{"formula": "an interstitial N2 molecule in amorphous InGaZnO4", "case": "charge 0, as an N2 molecule, with N bonded to no metal, and N bonded to Zn at 2.38 Å", "xc": "r²SCAN", "remark": "a learned potential made the glass", "N–N bond distance [Å]": 1.096, "maximum harmonic wavenumber ν̃_max of the defect atoms, host held fixed [cm^-1]": 2366, "avg. Bader charge per atom of that N [e]": -0.04}